Computed values

[r2SCAN+rVV10] Bi6 cluster on Al(111), energetically preferred 3D or upright adsorption geometry: r_min(Bi-Bi) within the cluster = 3.01 Å, closest contact with a surface Al atom = 2.78 Å, total Hirshfeld spin moment of the cluster = 0.0 μ_B, adhesion energy relative to the free cluster frozen in its supported geometry (positive = bound) = 8.58 eV